DFT results

## grumiplucite (Bi2HgS4) (C2/m)
a fit to the RPA's screening (on r²SCAN's bands) results
inverse range of the screening: 1.23 Å⁻¹

## trigonal DyTh2 (P-3m1)
r²SCAN+D4 results
shear modulus: 34 GPa
Young's modulus: 84 GPa

## tetragonal Y2BiO2 (I4/mmm)
DFT (r2SCAN) results
density: 6.89 g/cm³
cohesive energy: 6.18 eV/atom
states at Fermi level: 0.117 per eV per atom

## Pd2Se (Pnma)
DFT (r2SCAN) results
volume: 16.6 Å³ per atom

## K2PdAs2 (Cmcm), (110) surface
RPBE results
remark: on (110), C nearest to K, O to As and K
energy of CO2's fragments side by side in RPBE: 1.37 eV

## orthorhombic uranium(V) oxide (U2O5) (Pbam)
DFT (r2SCAN) results
energy of formation: -3.49 eV per atom

## LaP3O9 (C2221)
hybrid DFT (HSE06) results
net moment: 0.00 μB per atom

## orthorhombic Ag3AsSe4 (Pmn21)
evGW0 results
calculated band gap: 0.98 eV

## orthorhombic hafnium titanate (HfTiO4) (P21212)
hybrid DFT (HSE06) results
volume: 11.2 Å³ per atom

## KTP-type RbSnO(AsO4)
the study of doping limits (r²SCAN, against HSE06's band edges) results
n-type doping limit below the conduction-band bottom: -0.16 eV

## Rb2AgHg2Cl8 (C2/m)
r²SCAN+rVV10 results
energy of formation: -1.27 eV per atom

## Cs2K4Zn2O5 (C2/m)
hybrid DFT (HSE06) results
calculated least direct gap: 3.17 eV
calculated band gap with spin-orbit coupling: 3.14 eV

## rhombohedral La4Ti3O12 (R-3)
DFT (r2SCAN) results
density: 6.32 g/cm³
energy above competing phases: 9 meV/atom
cohesive energy: 7.01 eV/atom

## MoIr2 (Pnma)
DFT (r2SCAN) results
spin polarisation of the current, negative for the minority spin: 0.00 %
lowest plasma frequency of any direction: 3.31 eV
highest plasma frequency of any direction: 4.44 eV
resistivity times mean free path: 18.0 10⁻¹⁶ Ω m²
resistivity times mean free path, along the best axis: 13.4 10⁻¹⁶ Ω m²
resistivity times mean free path, along the worst axis: 23.2 10⁻¹⁶ Ω m²

## ScZrSn (P4/nmm)
DFT (r2SCAN) results
bulk modulus: 93 GPa

## rhombohedral LiPr2Zn16 (R3m)
DFT (r2SCAN) results
density: 7.27 g/cm³
energy above competing phases: 1 meV/atom
states at Fermi level: 0.31 per eV per atom

## TbCuW2O8 (P-1), interstitial B
r²SCAN, against HSE06's band edges results
remark: 4f levels left out
defect's acceptor level, above the valence-band top: 2.03 eV
defect's deepest level, from the nearer band edge: 1.26 eV

## tetragonal CaMg8Hg3Zn4S16 (I-4m2)
r²SCANh results
net moment: 0.00 μB per atom

## rhombohedral C60 polymer (carbon), Al_C
r²SCAN+rVV10, against HSE06's band edges results
defect's acceptor level, above the valence-band top: 0.99 eV
defect's deepest level, from the nearer band edge: 0.33 eV
peak of the defect's emission: 0.91 eV
defect's classical barrier to capture: 2.55 eV

## In2TeSe (P-6m2), neutral Se vacancy
r²SCAN+rVV10 results
change of the net moment by a vacancy: 0.00 μB

## Mg2HgTe3 (I-4m2), neutral Mg vacancy
DFT (r2SCAN) results
change of the net moment by a vacancy: 0.00 μB

## (011)-oriented orthorhombic Lu7Fe2Te2 surface (Imm2), spin-restricted
DFT (r2SCAN) results
surface energy: 0.75 J/m²

## monoclinic Ag4Ga3Sb(SO4)8 (C2/m)
r²SCANh results
net moment: 0.00 μB per atom

## Mg8Sn8Sb15N (C2)
HSEsol results
calculated band gap: 0.59 eV

## tetragonal Mg2Zn3SeS4 (I-4m2)
hybrid DFT (HSE06) results
calculated band gap: 3.30 eV

## rhombohedral bismuth magnesium titanate (Bi2MgTiO6) (R3)
DFT (r2SCAN) results
density: 7.72 g/cm³
energy above competing phases: 14 meV/atom
cohesive energy: 5.05 eV/atom

## Mg3V2O8 (R-3m)
the study of doping limits (r²SCAN, against HSE06's band edges) results
n-type doping limit below the conduction-band bottom: 0.51 eV
p-type doping limit above the valence-band top: 2.44 eV

## tetragonal HoNi2Si3 (I4/mmm)
DFT (r2SCAN) results
density: 6.84 g/cm³
energy above competing phases: 37 meV/atom
states at Fermi level: 0.43 per eV per atom

## tetragonal CaCu2O4 (I41/a)
DFT (r2SCAN) results
net moment: 0.00 μB per atom

## rhombohedral ZnAlAsSe (R3m), Pt_Al
the study of a defect (r²SCAN, against HSE06's band edges) results
defect's formation energy in mid-gap, under the growth that favours it: 3.23 eV

## (110)-oriented tetragonal CaSmAlO4 surface (I4mm)
r²SCAN+rVV10 results
remark: 4f levels left out
semilocal electron affinity: 2.79 eV
semilocal ionisation energy: 6.54 eV

## rhombohedral Mg2Ni3P (R-3m)
r²SCAN+rVV10 results
bulk modulus: 147 GPa